Calculated properties

Formula; Space group; System; Theory; Remark; Equilibrium log₁₀[c_pair/(c_1 c_2)] in dilute solution at 100 °C (c_1 and c_2 for unpaired atoms, all concentrations per host atom); Equilibrium log₁₀[c_pair/(c_1 c_2)] in dilute solution at 400 °C (c_1 and c_2 for unpaired atoms, all concentrations per host atom)
copper; Fm-3m, cubic; interstitial-substitutional O-P pair (P on the Cu site), supercell size: 108 sites; PBEsol on rescaled r2SCAN geometries; "not checked against measurements; only an order of magnitude, with no vibrational entropy"; 7.6; 4.6